First-principles data

V_O in a-Ga2O3, sample #1 (180 atoms), Fermi level at the CBM, relative to ½O2 by HSE06 (remark: a learned potential made the glass; not checked against measurements) -> formation energy of the most favorable site in the +2 charge state 3.69 eV, formation energy of the most favorable site in the 0 charge state 3.09 eV
Si(110)/SiO2 system, Si dangling bond (backed by three Si, a centre of the Pb family) near the interface, 0.7 Å into the Si from interface 2, total charge 0, reaction: Si• + HF → Si-F + H by LC-ωPBE (remark: one path at one site in one model; the released atom ends up bonded, not free; an end point may not be fully relaxed; more than one step, with one saddle converged; the path dips below its start; not checked against measurements) -> ΔE‡ (forward) 0.86 eV
clean Si(100)-p(2×2) with buckled dimers, O atom (bonded to 2 Si of the surface) of reacted N2O (split into N2 (with no bond to the surface) and O (on Si)), at a coverage of 0.85/nm² by HSE06 ΔSCF on r²SCAN+rVV10 geometries (remark: not checked against measurements; other products may be lower) -> O 1s core-electron binding energy shift (ΔCEBE) relative to O bound to N in an isolated N2O molecule -5.53 eV
Mo adatom on pseudomorphic 2 ML Cu/Rh(111) by PBEsol (remark: functionals disagree on its spin; the added element's arrangement is assumed) -> nearest Cu neighbor distance in the transition-state geometry of the most favorable hop 2.48 Å, zTS − z_top(clean) for the lowest-barrier hop 1.85 Å, q_Bader at the saddle point of the easiest hop 0.35 e, abs(μ_spin) on the adatom (Hirshfeld, easiest-hop saddle) 3.65 Bohr magnetons